Simulation summary

formula & space group & case & functional & remark & result \\
\hline
Ge3Si2 & I-4m2 & neutral Ge vacancy (site 4 of 4), 30-atom cell & r²SCAN+rVV10 & - & computed electronic gap between occupied and empty levels 0.000 eV \\
orthorhombic Sn1 Te5 Tl2 & #69 & substitutional Bi on the Te site (site 2 of 4), site fraction 1/20 & HSE & - & computed electronic gap between occupied and empty levels 0.000 eV \\
monoclinic gadolinium niobate & #15 & substitutional Eu on the Gd site, site fraction 1/4 & r²SCAN0 & - & computed electronic gap between occupied and empty levels 4.965 eV; M_tot per cell 27 μB; largest on-site spin moment 6.960 μB \\
monoclinic Al3 In3 N5 P1 & #8 & - & BEEF-vdW & - & computed electronic gap between occupied and empty levels 0.000 eV \\
In5Ga2P3As4 & Cm & neutral In vacancy (site 3 of 5), 42-atom cell & AM05 & doubtful: the moment doesn't fit the electron count, so bands are partly filled on this k-mesh & computed electronic gap between occupied and empty levels 0.000 eV \\
Ba2In2O5 & Pmm2 & Cd substituting for In (6-fold site), 25% Cd & HSE & - & computed electronic gap between occupied and empty levels 0.000 eV \\
rhombohedral Al3 As2 B1 P2 & #160 & neutral B monovacancy, 32-atom simulation cell & GAM & - & computed electronic gap between occupied and empty levels 0.000 eV \\
BeGeSb2 & I-42d & - & TM & - & computed electronic gap between occupied and empty levels 0.075 eV \\
CaMg2S3 & Immm & neutral Ca vacancy, 30-atom cell & HSE & - & computed electronic gap between occupied and empty levels 0.000 eV \\
antiperovskite Rb3AuO & Pm-3m & neutral H interstitial, 40-atom cell & LDA & doubtful: the moment doesn't fit the electron count, so bands are partly filled on this k-mesh & computed electronic gap between occupied and empty levels 0.000 eV \\
trigonal Al1 Ga2 In1 Se4 & #156 & neutral Al on the Se site (site 3 of 8), 48-atom simulation cell & HSE06+D3(BJ) & - & computed electronic gap between occupied and empty levels 0.000 eV \\
triclinic Ge8 S3 Se1 Te4 & #1 & substitutional Al on the Ge site (site 2 of 8), site fraction 1/16 & r²SCAN & - & computed electronic gap between occupied and empty levels 0.000 eV \\
orthorhombic barium disilicide & - & substitutional Na on the Si site (site 2 of 3), site fraction 1/16 & TASK & - & computed electronic gap between occupied and empty levels 0.249 eV \\
CoAsO4 & Pnc2 & neutral Co vacancy, 48-atom cell & DD-PBE0 & - & computed electronic gap between occupied and empty levels 1.113 eV; M_tot per cell 3 μB; largest on-site spin moment 0.704 μB \\
cinnabar mercuric telluride & - & substitutional Bi on the Hg site, site fraction 1/12 & HSE & - & computed electronic gap between occupied and empty levels 0.000 eV \\
tetragonal germania & #87 & substitutional vanadium on the Ge site, 25% V-doped & r²SCAN50 & - & computed electronic gap between occupied and empty levels 6.096 eV; M_tot per cell 1 μB; largest on-site spin moment 0.879 μB \\
In5GaP4Sb2 & C222 & neutral Sb-on-In antisite (site 1 of 3), 24-atom cell & GGA-PBEsol & doubtful: it relaxed to a cell whose proportions differ from the given one's by over 8% & computed electronic gap between occupied and empty levels 0.000 eV \\
tetragonal As5 B1 Ga2 In2 & #119 & - & AM05 & - & computed electronic gap between occupied and empty levels 0.000 eV \\
beta-GaS & P63/mmc & C substituting for Ga, 6.25% C & LDA & - & computed electronic gap between occupied and empty levels 0.000 eV \\
24R-silicon carbide & #160 & substitutional Pd on the Si site (site 6 of 8), 3.12% Pd-doped & r²SCAN & - & computed electronic gap between occupied and empty levels 0.204 eV \\
rhombohedral Cl6 Cu2 Sn1 & #146 & - & HSE06+D3(BJ) & - & computed electronic gap between occupied and empty levels 2.408 eV \\
3R-cuprous aluminate & - & substitutional Pd on the Al site, site fraction 1/13 & HSE & - & computed electronic gap between occupied and empty levels 1.270 eV; M_tot per cell 1 μB; largest on-site spin moment 0.576 μB \\
Al7P3As4 & P1 & neutral Al vacancy (site 6 of 7), 28-atom cell & DD-RSH-CAM & - & computed electronic gap between occupied and empty levels 0.000 eV; M_tot per cell 1 μB; largest on-site spin moment 0.313 μB \\
KAuTe & P63/mmc & - & r²SCAN+D4 & - & computed electronic gap between occupied and empty levels 0.000 eV \\